Computed values

| crystal | case | theory | remark | log10 of the rate constant in cm³ molecule⁻¹ s⁻¹ (100 °C, high-pressure limit) | log10 of the rate constant in cm³ molecule⁻¹ s⁻¹ (200 °C, high-pressure limit) | log10 of the rate constant in cm³ molecule⁻¹ s⁻¹ (300 °C, high-pressure limit) | log10 of the rate constant in cm³ molecule⁻¹ s⁻¹ (400 °C, high-pressure limit) |
|---|---|---|---|---|---|---|---|
| the gas-phase reaction SiCl3(CH2CH2CH3) + cyclo[OSiH2OSiH2] → SiCl2(CH2CH2CH3)(OSiH2OSiH2Cl) | second reactant: a molecular model of a siloxane ring of two Si; surface modeled: silica | transition-state theory with Eckart tunneling on PW6B95-D3(BJ)//ωB97X-D3(BJ) | not checked against measurements | -19.8 | -18.9 | -18.3 | -17.8 |
| gas-phase reaction BBr3 + HCl → BBr2Cl + HBr | - | transition-state theory with Eckart tunneling on r2SCAN-D4//ωB97X-D3(BJ) | the same calculation in ωB97M-V missed its lab check on rates | -22.5 | -20.5 | -19.1 | -18.1 |
| gas-phase reaction WF6 + N2H4 → W(NH2NH)F5 + HF | - | transition-state theory with Eckart tunneling on r2SCAN-D4//ωB97X-D3(BJ) | the same calculation in ωB97M-V missed its lab check on rates | -22.9 | -21.0 | -19.7 | -18.8 |
| the gas-phase ligand exchange SiCl4 + SiH2Cl2 → SiHCl3 + SiHCl3 | - | transition-state theory with Eckart tunneling on PW6B95-D3(BJ)//ωB97X-D3(BJ) | not checked against measurements | -38.9 | -33.8 | -30.5 | -28.1 |